Within LAK on r2SCAN geometries, an O atom (bonded to 1 In and 2 Ga at 1.84 to 2.13 Å) in amorphous In-Ga oxide (In:Ga = 1:2) (defect-free, quenched sample 6) (remark: such values missed their lab check; a learned potential made the glass) is found to have an oxygen-17 quadrupolar coupling C_Q of 4.90 MHz. Within LAK on r2SCAN geometries, a Zn atom (bonded to 4 O; to 5 O without the defect; 2.14 Å from the defect) at an O vacancy (charge 0; the missing O was bonded to 1 Ga and 2 Zn; nearest metals Ga at 1.5 Å, Zn at 1.8 Å, Zn at 2.1 Å, Ga at 2.8 Å and Ga at 3.3 Å) in amorphous Ga-Zn-O with Ga:Zn = 1:1 (remark: such values missed their lab check; a learned potential made the glass) is found to have a nuclear quadrupole coupling constant C_Q of ⁶⁷Zn of 12.1 MHz. Within RPBE//rev-vdW-DF2, a SiHI₂ adsorbate on Si-terminated NbSi₂(101̄2) bearing 5.2 I atoms nm⁻² (1.53 nm² of surface per periodic cell) (remark: the same calculation in rev-vdW-DF2 missed its lab check on clean surfaces; the surface itself rearranges; an adsorbed state may be short-lived) is found to have a shift in adsorption energy vs. the clean surface (positive if weaker) of 0.95 eV. Within GGA-PBEsol, wz-GaN:Zn,Ti with 8.33% Zn and 8.33% Ti as percentages of all cation sites ((0001) thin film, in-plane biaxial strain -2%, one Ga₄₀Zn₄Ti₄N₄₈ quasirandom supercell, homogeneous ferroelectric switching along the path through the planar h-BN-like configuration) (remark: the same calculation in r2SCAN+rVV10 missed its lab check; real films switch at far lower fields) is found to have an intrinsic switching field from the maximum slope of the energy path, forward of 43.4 MV/cm and an Ec,int from the path's maximum slope, backward direction of 42.2 MV/cm.